Calculated properties

| Crystal | Symmetry | Case | Functional | Result |
|---|---|---|---|---|
| Al2Ca2Cd3Ga2Zn | C2 | +2.25% shear strain between [001] and [010] | PBEsol | wavenumber of the lowest-lying optical phonon at the Brillouin zone centre (negative if imaginary) 48.60 cm⁻¹ |
| CoFeSi2Sr | I-4m2 | +0.75% biaxial strain in the (001) plane | PET-OMat-S (machine-learned potential) | wavenumber of the lowest-lying optical phonon at the Brillouin zone centre (negative if imaginary) 144.6 cm⁻¹ |
| As2GeMg | I-42d | at 1.5 GPa | PBEsol | wavenumber of the lowest-lying optical phonon at the Brillouin zone centre (negative if imaginary) 57.77 cm⁻¹ |
| Al3As2InP2 | P-4m2 | - | r2SCAN | wavenumber of the lowest-lying optical phonon at the Brillouin zone centre (negative if imaginary) 64.50 cm⁻¹; lattice thermal conductivity (κxx + κyy + κzz)/3 at 300 K 21.98 W/(m·K); 300 K lattice thermal conductivity (LTC) transverse to the c axis 26.36 W/(m·K); lattice thermal conductivity in the c direction at 300 K 13.21 W/(m·K); isotopically pure lattice thermal conductivity κ_pure at 300 K, averaged over x, y and z 22.00 W/(m·K) |
| Pb2CdSSe2 | P-3m1 | - | r2SCAN | wavenumber of the lowest-lying optical phonon at the Brillouin zone centre (negative if imaginary) 45.02 cm⁻¹ |
| double perovskite La2LiNbO6 | - | +3% shear strain between [001] and [010] | r2SCAN | wavenumber of the lowest-lying optical phonon at the Brillouin zone centre (negative if imaginary) 68.25 cm⁻¹ |
| Ge2Si | I4/mcm | - | r2SCAN | wavenumber of the lowest-lying optical phonon at the Brillouin zone centre (negative if imaginary) -73.74 cm⁻¹ |
| BaMgB2O5 | C2 | +1% biaxial strain in the (100) plane, other dimensions held | HSE12s | wavenumber of the lowest-lying optical phonon at the Brillouin zone centre (negative if imaginary) 98.23 cm⁻¹ |